double perovskite YBa$_{2}$SbO$_{6}$
functional: HSE06
calculated band gap: 5.83 eV

rhombohedral PaLaS$_{4}$ (space group R$\bar{3}$m)
functional: HSE06
calculated band gap: 2.68 eV

CdI2-type GeI$_{2}$
functional: strained cells' levels (r2SCAN, without spin-orbit coupling)
electron deformation potential: 4.0 eV

tetragonal GaMg$_{2}$AgTe$_{4}$ (space group I$\bar{4}$2m)
functional: r2SCAN
r2SCAN phonon thermal conductivity κ$_{ph}$ in the direction of best heat conduction at 300 K: 2.72 W/mK